DFT results

GGA-PBEsol gives K3Tl2Br5 [I4/mmm] a mean electron effective mass of 0.37 electron masses.
r²SCAN gives MgCd3Ti4Bi4 [Amm2] a volume of 23 Å³ per atom.
GGA-PBEsol predicts that TaCoSi [F-43m] has a bulk modulus of 221 GPa.
BEEF-vdW gives Zr3O [P6322] (under biaxial strain of +1.5% in the (11-20) plane) a density of states within about 0.2 eV of the Fermi level of 0.727 states/eV per atom, an energy relative to the unstrained cell of 4.626 meV/atom and a mean in-plane stress, positive in tension of 2.714 GPa.
LAK gives NbWO4 [Cmmm] a density of states within about 0.2 eV of the Fermi level of 0.484 states/eV per atom.
LAK gives LaHgPb [P63mc] a formation energy of -0.3 eV per atom.
HSE06 gives Y2ScGaN4 [C2/m] (using the Y2ScInN4 cell parameters) a calculated smallest direct gap of 2.417 eV.
r²SCAN gives pentavanadium octasulfide [C2/m] (under biaxial strain of +1% in the (100) plane) a longest distance from S to its first shell of neighbours of 2.514 Å and a strain normal to the (100) plane of -0.482 %.